Computed values

Crystal & Space group & System & Method & Remark & Result \\
\hline
amorphous SiO2 with 4.1 OH per nm² & - & band of the symmetric Si-Cl stretch of Cl bonded to Si (one mode per cell) at the reacting site before the step O-H* + O-SiCl3* → (O)2SiCl2* + HCl (earlier: SiCl4 binds at O-H and loses Cl as HCl), 1.5 nm² cell & PBEsol & not checked against measurements; one small patch, and a learned potential made the glass; less sure, as it couples to atoms that were held & per-cell infrared absorption intensity for light polarized normal to the surface 13 km/mol \\
monoclinic hafnium(IV) oxide & P21/c & Ba_Hf–Ti_Hf complex, charge -3, spin 1/2, about C1 symmetry, nucleus: Hf with 7 O at 2.06 to 2.21 Å, 3.2 Å from the atom with the most spin & DD-PBE0 on HSE06 geometries & - & ∫(ρ↑ − ρ↓) dV over the atom's Voronoi cell 0.001 electrons \\